Simulation summary

compound	symmetry	case	method	remark	result
isolated slab with 8 metal-atom layers built from bulk ferroelectric Pca21 HfO₂ in the (101) orientation	-	biaxially strained by +3%, positive and negative faces capped with OH⁻ and H⁺ respectively, 1 of each per 39 Å² cell, polar axis [001]	LDA on r2SCAN+rVV10 geometries	not checked against measurements; sensitive to the arrangement of H	vacuum level difference between the polar faces (positive minus negative) 1.50 eV
CHC adsorbed on Al-terminated Al3Ta(110)	-	-	optB88-vdW//rev-vdW-DF2	the same calculation in rev-vdW-DF2 missed its lab check	E_f (vs. CH₄(g), H₂(g)) 3.22 eV
elementary step Al(CH₃CH(CH₂)CH₃)2(Me-amd)* → Al(CH₃CH(CH₂)CH₃)2* + Me-amd* on the mixed Al/Ni termination of NiAl(110)	-	Me-amd: N,N'-dimethylacetamidinate	r2SCAN+rVV10//rev-vdW-DF2	the same calculation in rev-vdW-DF2 missed its lab check	activation energy (E_a) relative to the adsorbed reactant state 0.12 eV; transition-state energy referenced to the vapour-phase reactant -1.55 eV
the sublimation 1/2 Cu2(C10H17N2)2(s) → CuC10H17N2(g) (C10H17N2 has SMILES CC1(C)CC2CC(C)(C)[N-]C2=N1)	-	molecular crystal, space group Pbca, 4 formula units per primitive cell	PBE0-D4//rev-vdW-DF2	the same calculation in rev-vdW-DF2 missed its lab check on differences between like compounds	electronic energy change on sublimation (no vibrational terms) 343.7 kJ/mol; ΔH_sub(298 K) 337.3 kJ/mol
isolated Rb⁰–I⁰ atom pair	-	lowest electronic state found, head-on collision, vs. center-of-mass energy	scalar-relativistic LDA	not checked against measurements	closest-approach distance at 1000 eV 0.697 angstrom; closest-approach distance at 3000 eV 0.489 angstrom
MoF₅* + Si* → MoF₄* + SiF* step on the (110) surface of Mo	-	-	optB88-vdW//rev-vdW-DF2	this method puts whole depositions too far uphill	reaction energy for separately adsorbed reactants and products -0.82 eV
amorphous Ga-Zn-O with Ga:Zn = 1:1	-	O atom (bonded to 4 Zn at 1.92 to 2.21 Å), no defects, quench #2	HSE06 on r2SCAN geometries	such values missed their lab check; a learned potential made the glass	electric quadrupole coupling constant C_Q of the O-17 nucleus 3.50 MHz
defect complex of an oxygen vacancy and an added hydrogen atom near the a-HfO₂/a-InGaZn₄O₇ heterointerface	-	1.8 angstroms inside the InGaZn₄O₇ (amorphous) from interface 1	HISS	one site in one model; a lower structure may be missing; the passivant doesn't stay bonded at the defect; includes a wider rearrangement of the stack; not checked against measurements	detachment energy of hydrogen as a free atom, with the charge state staying at +2 2.23 eV; H binding energy with E_F at the conduction band edge of a-InGaZn₄O₇ (free-atom reference, positive = bound) 2.50 eV
ZrMoP	P6̄2m, hexagonal	r2SCAN-relaxed structure	r2SCAN	-	product of bulk resistivity and electron mean free path for current along a, with constant mean free path 38.3 ×10⁻¹⁶ Ω m²; (ρ₀λ)_c, constant mean free path 17.8 ×10⁻¹⁶ Ω m²; ρλ product (constant mean free path, from the direction-averaged conductivity) 27.6 ×10⁻¹⁶ Ω m²
amorphous InGaZnO_x (In/Ga/Zn molar ratio 1/3/2)	-	Ga atom (bonded to 4 O at 1.83 to 1.87 Å), no defects, quench #7	LAK on r2SCAN geometries	such values missed their lab check; a learned potential made the glass	C_Q(⁷¹Ga) -8.6 MHz
rutile TiO₂ with 1 Ti replaced by Sn in a supercell of 16 formula units	-	stress-free, space group Cm, the ideal rutile cell's axes a ≤ b	PBEsol	not checked against measurements	unit cell parameter a 4.606 angstrom; b-axis length 4.607 angstrom; unit-cell dimension c 2.957 angstrom; formula-unit volume 31.37 Å^3; maximum deviation from 90° of the angles between lattice vectors 0.1 degrees
Ruddlesden-Popper form of Ca₃Hf₂O₇	-	(001) film at -2% biaxial strain, space group Cmc21, the ideal Ruddlesden-Popper cell's axes a ≤ b, single domain at 0 K and fixed strain	PBEsol	not checked against measurements	lowest principal static k-value 22.4; middle eigenvalue of the static dielectric tensor 23.4; maximum principal static relative permittivity 25.2
rutile germanium oxide	P4₂/mnm, tetragonal	(N_O + As_Ge) complex, charge 0, atom: As with 1 N at 1.78 Å and 5 O at 1.85 to 1.90 Å, part of the defect	r2SCAN ΔSCF	such values missed their lab check	ΔE_B(As 3d) relative to As_Ge (q = +1) -0.88 eV; As 3d initial-state CLS vs. As_Ge (q = +1) -0.84 eV; final-state component of the As 3d CLS (vs. As_Ge with q = +1) -0.04 eV
gaseous Cr(CH2SiMe3)4 (CH2SiMe3 has SMILES C[Si](C)(C)[CH2-])	-	from the crystal with space group C2/c, 2 formula units per primitive cell, an ordered model of a disordered crystal	rev-vdW-DF2	-	dipole moment 0.12 D; average Cr–C bond length 1.980 angstrom
Pt₂Al₃	P3̄m1, trigonal	randomly placed Al vacancies, 6.0 defects per 100 lattice sites, i.e. 10% of the Al sublattice	PBEsol	-	density of states at the Fermi level 0.29 states/(eV atom)
gaseous SbI2⁺	-	cation of: antimony diiodide	ωB97M-V//ωB97X-D3(BJ)	-	2S+1 (ground state) 1